Compound & Symmetry & Theory & Remark & Energy of mixing from HgTe and BeTe in the F-43m structure [meV/atom] \\
\hline
BeHg3Te4 & P-43m & r2SCAN & doubtful: it includes the strain energy of another functional's geometry & 31.72 \\